DFT results

compound, space group, functional, RPA Griffith toughness [MPa √m]
Mg2OS, Pmmn, "derived from r2SCAN, and from the RPA on the lowest face (on RPBE's orbitals, with r2SCAN's relaxation)", 0.48
CuAlHf2N4, P3m1, "derived from r2SCAN, and from the RPA on the lowest face (on RPBE's orbitals, with r2SCAN's relaxation)", 0.86